Calculated properties

1. amorphous Si3N4 with 4.3 NH2 and 4.3 NH per nm², carrying the product of N-H* + CoCp2 → N-Co(C5H5)* + CpH, reaction Co(C5H5)* + H2 → CoH* + CpH, 1.16 nm² cell, gas at 10 Pa: transition-state theory on HSE06-D3(BJ)//r2SCAN+rVV10 (remark: not checked against measurements; a bond of the adsorbed molecule is much longer than in the gas; includes a rearrangement of the surface; its edge-sharing tetrahedra may be unusually reactive; one patch of a glass that a learned potential made; the precursor's own reaction is doubtful; the reference surface relaxed to a lower form; the slab has a lower form) Arrhenius activation energy of the reaction from the adsorbed state (250 °C) 0.87 eV, log10 of the rate constant of the reaction from the adsorbed state in s⁻¹ (250 °C) 4.9
2. bare (111) face of copper, reaction C3H7O* + H2O → iPrOH + OH* at a full inhibitor layer of isopropanol (bound by iPrOH → C3H7O* + ½ H2; 3.4 per nm²), surface cell area 1.48 nm², p = 10 Pa: transition-state theory on r2SCAN+rVV10 (remark: this method missed its lab check on layers' densities and losses) Arrhenius activation energy of the reaction from the adsorbed state (250 °C) 0.12 eV, log10 of the prefactor of the reaction from the adsorbed state in s⁻¹ (250 °C) 11.1, log10 of the rate constant of the reaction from the adsorbed state in s⁻¹ (250 °C) 9.9, log10 of the reverse rate constant in s⁻¹ (250 °C) 11.9, Arrhenius activation energy of desorption of the gaseous product (250 °C) 0.81 eV, log10 of the prefactor of desorption of the gaseous product in s⁻¹ (250 °C) 17.6
3. bare (110) face of tungsten, reaction [C4H9S]* + HfCl4 → Cl* + [C4H9S]HfCl3* at a full inhibitor layer of butanethiol (bound by BuSH → C4H9S* + ½ H2; 6.1 per nm²), less one molecule per cell,, surface cell area 1.48 nm², p = 10 Pa: transition-state theory on r2SCAN+rVV10 (remark: not checked against measurements; from a constrained structure, not a true saddle; the reference layer relaxed to a lower form; the top may be a constrained point on the way into the layer; with estimated vibrations) Arrhenius activation energy of the reaction from the adsorbed state (250 °C) 0.64 eV, log10 of the prefactor of the reaction from the adsorbed state in s⁻¹ (250 °C) 11.6, log10 of the rate constant of the reaction from the adsorbed state in s⁻¹ (250 °C) 5.4, log10 of the reverse rate constant in s⁻¹ (250 °C) -1.1, log10 of the forward rate per site in s⁻¹, ignoring the reverse reaction (250 °C) -3.8
4. bare (111) face of rhodium, reaction HfCl4 → HfCl3* + Cl* at a full inhibitor layer of (dimethylamino)trimethylsilane (bound by SiMe3(NMe2) → SiC5H14N* + ½ H2; 2.0 per nm²), less one molecule per cell,, surface cell area 0.99 nm², p = 10 Pa: transition-state theory on optB88-vdW//r2SCAN+rVV10 (remark: not checked against measurements; its electronic state is in doubt; r2SCAN+rVV10's magnetism here may be an artefact; with estimated vibrations) Arrhenius activation energy of the reaction from the adsorbed state (250 °C) 0.27 eV, log10 of the rate constant of the reaction from the adsorbed state in s⁻¹ (250 °C) 10.5, log10 of the reverse rate constant in s⁻¹ (250 °C) 6.4, log10 of the forward rate per site in s⁻¹, ignoring the reverse reaction (250 °C) 4.1